Simulation summary

GGA-PBE gives elemental iron (Fe) (I4/mmm, No. 139) (-1.2% biaxial strain in the (110) plane) a strain normal to the (110) plane of 1.307 %.
PET-OMat-S (machine-learned potential) predicts that Ba2ZrTiO6 (P4/mmm) (at 6 GPa) has a volume of 13.7 Å³/atom.